We ran r²SCAN+rVV10 on single V adatom on suspended monolayer 1H (trigonal prismatic) MoS2 with one Mo site occupied by Nb (remark: this method missed its lab check) and found that its E_sheet + E_free atom − E_sheet+atom at the most stable site is 3.79 eV, its saddle-point energy for passing through, measured from the free-atom limit is 0.00 eV, its energy relative to bulk V at its deepest site is 1.12 eV, its E_f of the penetration transition state (μ_V = bulk V) is 4.91 eV, its energy of the lowest-energy site referenced to the adatom on the pristine sheet is -1.35 eV and its transition-state energy for passing through the sheet, relative to an adatom on the pristine sheet is 2.44 eV.

When single Cs atom on suspended 1H-MoS2 monolayer with a 21.8° 5-7 tilt grain boundary having S-S bonds is calculated with RPBE on r²SCAN+rVV10 geometries (remark: the same calculation in r2SCAN+rVV10 missed its lab check), the E_sheet + E_free atom − E_sheet+atom at the most stable site is 2.49 eV, the saddle-point energy for passing through, measured from the free-atom limit is 7.77 eV, the energy of the lowest-energy site referenced to the adatom on the pristine sheet is -1.11 eV and the transition-state energy for passing through the sheet, relative to an adatom on the pristine sheet is 9.15 eV.

We ran rev-vdW-DF2 on r²SCAN+rVV10 geometries on isolated Ga atom on substrate-free 1H-WSe2 single layer with a same-side Se vacancy pair on nearest-neighbour sites of the upper face (remark: the same calculation in r2SCAN+rVV10 missed its lab check) and found that its E_sheet + E_free atom − E_sheet+atom at the most stable site is 2.07 eV, its saddle-point energy for passing through, measured from the free-atom limit is 1.29 eV, its energy of the lowest-energy site referenced to the adatom on the pristine sheet is -1.11 eV and its transition-state energy for passing through the sheet, relative to an adatom on the pristine sheet is 2.25 eV.

We ran RPBE on rescaled r²SCAN geometries on the Si_Mo–Cl_Mo defect pair in molybdenum (Mo) in Im-3m, #229 (108-site supercell, 3.58 Å apart on lattice sites 3.15 Å apart, no shared host neighbours) (remark: the same calculation in r2SCAN missed its lab check on indium's pairs in Cu and Ag; may not be converged with the k-mesh) and found that its binding energy (positive for attraction) is -0.061 eV.